Calculated properties

Mo5 Ta1 Ti1 (Fmm2) was studied in DFT-r2SCAN, where its density of electronic states g(E) within roughly 0.2 eV on either side of the Fermi level equals 0.773 states/eV per atom.
Within PBEsol+SOC, Ag1 Co3 Ir2 (P3m1) is found to have a density of electronic states g(E) within roughly 0.2 eV on either side of the Fermi level of 1.119 states/eV per atom, a largest local magnetic moment (spin contribution) of 1.725 μ_B and a maximum on-site orbital magnetic moment (absolute value) of 0.107 μ_B.